rev-vdW-DF2 run on Ge2MnTe4 in R-3m, No. 166, (0001)-plane biaxial strain: +0.5% finished: magnetic moment per atom = 0.44 μ_B/atom
MACE-MPA-0 (machine-learned potential) run on Sc2TiO5 in Cmcm (remark: without LO-TO splitting) finished: highest optical phonon frequency at Γ = 752 cm⁻¹
mBEEF run on VW2S3Se3 in Cm, No. 8, (100)-plane biaxial strain: +1.5% finished: N(E) within ~0.2 eV of EF = 0.366 states/eV per atom
PBEsol run on Pb4CdSe5 in I4/mmm, No. 139, using the CdSn4Se5 cell parameters finished: VRH shear modulus G = 30.38 GPa, Young's modulus (Voigt–Reuss–Hill average) = 79.87 GPa, C11 = 112.3 GPa, C12 = 79.45 GPa, C13 = 21.90 GPa, C33 = 175.0 GPa